crystal, case, method, ground-state Bader charge of Zr [e], "Bader charge on Zr in the core-hole state, including the charge of the hole [e]"
hydroxylated m-ZrO2(-111) at a bridging OH coverage of 4.5 nm⁻², surface Zr atom (bonded to 7 O; 2.0 Å below the surface's top heavy atom; one of 6 alike), r²SCAN on r²SCAN+rVV10 geometries, 2.65, 2.71